gas-phase reaction W(CO)5(N2) → W(CO)4(N2) + CO by PBE0-D3(BJ) -> W-C bond length to the leaving ligand in the reactant 2.045 Å, total Wiberg-Mayer bond order to the leaving ligand 0.83, k_rel (relaxed force constant) of the bond undergoing dissociation 239 N/m, Bader fragment charge of the leaving ligand before dissociation -0.27 e, D_e to unrelaxed fragments 220 kJ/mol